## ordered Mg0.5Cd0.5Se0.5S0.5 (P3m1, #156)
AMSET without the carriers' screening of phonons (r2SCAN's bands fitted to HSE06's, with spin-orbit coupling) results
share of polar phonons in the pure crystal's scattering of electrons at 600 K: 96 %
ratio of the best axis's peak power factor with electrons at 600 K by AMSET to the worst axis's at that doping: 1.0
peak power factor with electrons at 600 K by AMSET along the best axis: 3.2 μW/(cm K²)
conductivity with 10¹⁹ electrons per cm³ at 600 K by AMSET: 85 S/cm
mobility with 10¹⁹ electrons per cm³ at 600 K by AMSET: 53 cm²/(V s)

## Ag2In2SiSe6 (Cc)
AMSET without the carriers' screening of phonons (r2SCAN's bands fitted to HSE06's, with spin-orbit coupling) results
share of polar phonons in the pure crystal's scattering of electrons at 600 K: 98 %
ratio of the best axis's peak power factor with electrons at 600 K by AMSET to the worst axis's at that doping: 1.2
peak power factor with electrons at 600 K by AMSET along the best axis: 4.2 μW/(cm K²)
conductivity with 10¹⁹ electrons per cm³ at 600 K by AMSET: 107 S/cm
mobility with 10¹⁹ electrons per cm³ at 600 K by AMSET: 67 cm²/(V s)

## Cu2ZnGeTeS3 (Cm, #8)
AMSET without the carriers' screening of phonons (r2SCAN's bands fitted to HSE06's, with spin-orbit coupling) results
share of polar phonons in the pure crystal's scattering of electrons at 600 K: 91 %
ratio of the best axis's peak power factor with electrons at 600 K by AMSET to the worst axis's at that doping: 1.5
peak power factor with electrons at 600 K by AMSET along the best axis: 16.1 μW/(cm K²)
conductivity with 10¹⁹ electrons per cm³ at 600 K by AMSET: 177 S/cm
mobility with 10¹⁹ electrons per cm³ at 600 K by AMSET: 110 cm²/(V s)

## BaCuScTe3 (Cmcm, #63)
AMSET without the carriers' screening of phonons (r2SCAN's bands fitted to HSE06's, with spin-orbit coupling) results
share of polar phonons in the pure crystal's scattering of electrons at 600 K: 99 %
ratio of the best axis's peak power factor with electrons at 600 K by AMSET to the worst axis's at that doping: 5.4
peak power factor with electrons at 600 K by AMSET along the best axis: 11.1 μW/(cm K²)
conductivity with 10¹⁹ electrons per cm³ at 600 K by AMSET: 27 S/cm
mobility with 10¹⁹ electrons per cm³ at 600 K by AMSET: 17 cm²/(V s)

## ordered Mg0.5Zn0.5S (P-4m2, #115)
AMSET without the carriers' screening of phonons (r2SCAN's bands fitted to HSE06's, with spin-orbit coupling) results
share of polar phonons in the pure crystal's scattering of electrons at 600 K: 96 %
ratio of the best axis's peak power factor with electrons at 600 K by AMSET to the worst axis's at that doping: 1.0
peak power factor with electrons at 600 K by AMSET along the best axis: 3.1 μW/(cm K²)
conductivity with 10¹⁹ electrons per cm³ at 600 K by AMSET: 65 S/cm
mobility with 10¹⁹ electrons per cm³ at 600 K by AMSET: 41 cm²/(V s)

## ordered Ge0.5Si0.5S2 (I-4, #82)
AMSET without the carriers' screening of phonons (r2SCAN's bands fitted to HSE06's, with spin-orbit coupling) results
share of polar phonons in the pure crystal's scattering of electrons at 600 K: 98 %
ratio of the best axis's peak power factor with electrons at 600 K by AMSET to the worst axis's at that doping: 2.1
peak power factor with electrons at 600 K by AMSET along the best axis: 5.3 μW/(cm K²)
conductivity with 10¹⁹ electrons per cm³ at 600 K by AMSET: 10 S/cm
mobility with 10¹⁹ electrons per cm³ at 600 K by AMSET: 6 cm²/(V s)

## CuAlTeS (Cc, #9)
AMSET without the carriers' screening of phonons (r2SCAN's bands fitted to HSE06's, with spin-orbit coupling) results
share of polar phonons in the pure crystal's scattering of electrons at 600 K: 93 %
ratio of the best axis's peak power factor with electrons at 600 K by AMSET to the worst axis's at that doping: 1.2
peak power factor with electrons at 600 K by AMSET along the best axis: 30.5 μW/(cm K²)
conductivity with 10¹⁹ electrons per cm³ at 600 K by AMSET: 85 S/cm
mobility with 10¹⁹ electrons per cm³ at 600 K by AMSET: 53 cm²/(V s)

## Ag2HgGeSe2S2 (C2, #5)
AMSET without the carriers' screening of phonons (r2SCAN's bands fitted to HSE06's, with spin-orbit coupling) results
share of polar phonons in the pure crystal's scattering of electrons at 600 K: 95 %
ratio of the best axis's peak power factor with electrons at 600 K by AMSET to the worst axis's at that doping: 1.2
peak power factor with electrons at 600 K by AMSET along the best axis: 4.0 μW/(cm K²)
conductivity with 10¹⁹ electrons per cm³ at 600 K by AMSET: 169 S/cm
mobility with 10¹⁹ electrons per cm³ at 600 K by AMSET: 106 cm²/(V s)

## Cu2MgSnS4 (I-42m, #121)
AMSET without the carriers' screening of phonons (r2SCAN's bands fitted to HSE06's, with spin-orbit coupling) results
share of polar phonons in the pure crystal's scattering of electrons at 600 K: 93 %
ratio of the best axis's peak power factor with electrons at 600 K by AMSET to the worst axis's at that doping: 1.1
peak power factor with electrons at 600 K by AMSET along the best axis: 6.3 μW/(cm K²)
conductivity with 10¹⁹ electrons per cm³ at 600 K by AMSET: 135 S/cm
mobility with 10¹⁹ electrons per cm³ at 600 K by AMSET: 84 cm²/(V s)

## half-Heusler NbCoSn
AMSET without the carriers' screening of phonons (r2SCAN's bands fitted to HSE06's, with spin-orbit coupling) results
share of polar phonons in the pure crystal's scattering of electrons at 600 K: 92 %
ratio of the best axis's peak power factor with electrons at 600 K by AMSET to the worst axis's at that doping: 1.0
peak power factor with electrons at 600 K by AMSET along the best axis: 56.9 μW/(cm K²)
conductivity with 10¹⁹ electrons per cm³ at 600 K by AMSET: 44 S/cm
mobility with 10¹⁹ electrons per cm³ at 600 K by AMSET: 28 cm²/(V s)

## BiSb3Se6 (P21/m, #11)
AMSET without the carriers' screening of phonons (r2SCAN's bands fitted to HSE06's, with spin-orbit coupling) results
share of polar phonons in the pure crystal's scattering of electrons at 600 K: 93 %
ratio of the best axis's peak power factor with electrons at 600 K by AMSET to the worst axis's at that doping: 12.1
peak power factor with electrons at 600 K by AMSET along the best axis: 10.2 μW/(cm K²)
conductivity with 10¹⁹ electrons per cm³ at 600 K by AMSET: 31 S/cm
mobility with 10¹⁹ electrons per cm³ at 600 K by AMSET: 19 cm²/(V s)

## ordered In0.5Al0.5Sb (P-4m2, #115), temperature: 600, carriers: electrons, doping: 19
r²SCAN results
share of polar phonons in the pure crystal's scattering of electrons at 600 K: 75 %
rate at which polar phonons scatter electrons in the pure crystal at 600 K: 18.8 per ps
conductivity with 10¹⁹ electrons per cm³ at 600 K by AMSET: 376 S/cm
electrons' deformation potential: 7.0 eV
electronic permittivity, as AMSET was given it: 12.0

## MgBeSn2P4 (I-4, #82)
AMSET without the carriers' screening of phonons (r2SCAN's bands fitted to HSE06's, with spin-orbit coupling) results
share of polar phonons in the pure crystal's scattering of electrons at 600 K: 91 %
ratio of the best axis's peak power factor with electrons at 600 K by AMSET to the worst axis's at that doping: 3.5
peak power factor with electrons at 600 K by AMSET along the best axis: 54.6 μW/(cm K²)
conductivity with 10¹⁹ electrons per cm³ at 600 K by AMSET: 90 S/cm
mobility with 10¹⁹ electrons per cm³ at 600 K by AMSET: 56 cm²/(V s)

## zinc-blende ZnS (F-43m, #216)
AMSET without the carriers' screening of phonons (r2SCAN's bands fitted to HSE06's, with spin-orbit coupling) results
share of polar phonons in the pure crystal's scattering of electrons at 600 K: 96 %
ratio of the best axis's peak power factor with electrons at 600 K by AMSET to the worst axis's at that doping: 1.0
peak power factor with electrons at 600 K by AMSET along the best axis: 3.8 μW/(cm K²)
conductivity with 10¹⁹ electrons per cm³ at 600 K by AMSET: 96 S/cm
mobility with 10¹⁹ electrons per cm³ at 600 K by AMSET: 60 cm²/(V s)

## ordered AgIn0.5Ga0.5O2 (P-3m1, #164)
AMSET without the carriers' screening of phonons (r2SCAN's bands fitted to HSE06's, with spin-orbit coupling) results
share of polar phonons in the pure crystal's scattering of electrons at 600 K: 95 %
ratio of the best axis's peak power factor with electrons at 600 K by AMSET to the worst axis's at that doping: 1.7
peak power factor with electrons at 600 K by AMSET along the best axis: 5.0 μW/(cm K²)
conductivity with 10¹⁹ electrons per cm³ at 600 K by AMSET: 50 S/cm
mobility with 10¹⁹ electrons per cm³ at 600 K by AMSET: 31 cm²/(V s)

## AlSe (P63/mmc)
AMSET without the carriers' screening of phonons (r2SCAN's bands fitted to HSE06's, with spin-orbit coupling) results
share of polar phonons in the pure crystal's scattering of electrons at 600 K: 88 %
ratio of the best axis's peak power factor with electrons at 600 K by AMSET to the worst axis's at that doping: 1.2
peak power factor with electrons at 600 K by AMSET along the best axis: 22.6 μW/(cm K²)
conductivity with 10¹⁹ electrons per cm³ at 600 K by AMSET: 52 S/cm
mobility with 10¹⁹ electrons per cm³ at 600 K by AMSET: 33 cm²/(V s)

## ordered Mg0.4Cd0.2Zn0.4S (I-4m2, #119)
AMSET without the carriers' screening of phonons (r2SCAN's bands fitted to HSE06's, with spin-orbit coupling) results
share of polar phonons in the pure crystal's scattering of electrons at 600 K: 95 %
ratio of the best axis's peak power factor with electrons at 600 K by AMSET to the worst axis's at that doping: 1.1
peak power factor with electrons at 600 K by AMSET along the best axis: 3.0 μW/(cm K²)
conductivity with 10¹⁹ electrons per cm³ at 600 K by AMSET: 63 S/cm
mobility with 10¹⁹ electrons per cm³ at 600 K by AMSET: 40 cm²/(V s)

## ordered InTe0.5Se0.5 (P-6m2, #187)
AMSET without the carriers' screening of phonons (r2SCAN's bands fitted to HSE06's, with spin-orbit coupling) results
share of polar phonons in the pure crystal's scattering of electrons at 600 K: 93 %
ratio of the best axis's peak power factor with electrons at 600 K by AMSET to the worst axis's at that doping: 1.1
peak power factor with electrons at 600 K by AMSET along the best axis: 4.9 μW/(cm K²)
conductivity with 10¹⁹ electrons per cm³ at 600 K by AMSET: 248 S/cm
mobility with 10¹⁹ electrons per cm³ at 600 K by AMSET: 155 cm²/(V s)

## Sc2Se2S (C2/m, #12)
AMSET without the carriers' screening of phonons (r2SCAN's bands fitted to HSE06's, with spin-orbit coupling) results
share of polar phonons in the pure crystal's scattering of electrons at 600 K: 99 %
ratio of the best axis's peak power factor with electrons at 600 K by AMSET to the worst axis's at that doping: 1.5
peak power factor with electrons at 600 K by AMSET along the best axis: 14.2 μW/(cm K²)
conductivity with 10¹⁹ electrons per cm³ at 600 K by AMSET: 28 S/cm
mobility with 10¹⁹ electrons per cm³ at 600 K by AMSET: 18 cm²/(V s)

## Li2InAlSe4 (I-4)
AMSET without the carriers' screening of phonons (r2SCAN's bands fitted to HSE06's, with spin-orbit coupling) results
share of polar phonons in the pure crystal's scattering of electrons at 600 K: 97 %
ratio of the best axis's peak power factor with electrons at 600 K by AMSET to the worst axis's at that doping: 1.5
peak power factor with electrons at 600 K by AMSET along the best axis: 3.1 μW/(cm K²)
conductivity with 10¹⁹ electrons per cm³ at 600 K by AMSET: 47 S/cm
mobility with 10¹⁹ electrons per cm³ at 600 K by AMSET: 29 cm²/(V s)

## Rb2Zn5As4 (Cmcm, #63)
AMSET without the carriers' screening of phonons (r2SCAN's bands fitted to HSE06's, with spin-orbit coupling) results
share of polar phonons in the pure crystal's scattering of electrons at 600 K: 97 %
ratio of the best axis's peak power factor with electrons at 600 K by AMSET to the worst axis's at that doping: 1.3
peak power factor with electrons at 600 K by AMSET along the best axis: 11.0 μW/(cm K²)
conductivity with 10¹⁹ electrons per cm³ at 600 K by AMSET: 154 S/cm
mobility with 10¹⁹ electrons per cm³ at 600 K by AMSET: 96 cm²/(V s)

## Li2Sn2Se3 (C2/m, #12)
AMSET without the carriers' screening of phonons (r2SCAN's bands fitted to HSE06's, with spin-orbit coupling) results
share of polar phonons in the pure crystal's scattering of electrons at 600 K: 99 %
ratio of the best axis's peak power factor with electrons at 600 K by AMSET to the worst axis's at that doping: 2.7
peak power factor with electrons at 600 K by AMSET along the best axis: 4.3 μW/(cm K²)
conductivity with 10¹⁹ electrons per cm³ at 600 K by AMSET: 48 S/cm
mobility with 10¹⁹ electrons per cm³ at 600 K by AMSET: 30 cm²/(V s)

## half-Heusler TiPdSn (F-43m)
AMSET without the carriers' screening of phonons (r2SCAN's bands fitted to HSE06's, with spin-orbit coupling) results
share of polar phonons in the pure crystal's scattering of electrons at 600 K: 96 %
ratio of the best axis's peak power factor with electrons at 600 K by AMSET to the worst axis's at that doping: 1.0
peak power factor with electrons at 600 K by AMSET along the best axis: 67.7 μW/(cm K²)
conductivity with 10¹⁹ electrons per cm³ at 600 K by AMSET: 78 S/cm
mobility with 10¹⁹ electrons per cm³ at 600 K by AMSET: 48 cm²/(V s)

## wurtzite CdSe (P63mc)
AMSET without the carriers' screening of phonons (r2SCAN's bands fitted to HSE06's, with spin-orbit coupling) results
share of polar phonons in the pure crystal's scattering of electrons at 600 K: 96 %
ratio of the best axis's peak power factor with electrons at 600 K by AMSET to the worst axis's at that doping: 1.1
peak power factor with electrons at 600 K by AMSET along the best axis: 4.1 μW/(cm K²)
conductivity with 10¹⁹ electrons per cm³ at 600 K by AMSET: 193 S/cm
mobility with 10¹⁹ electrons per cm³ at 600 K by AMSET: 121 cm²/(V s)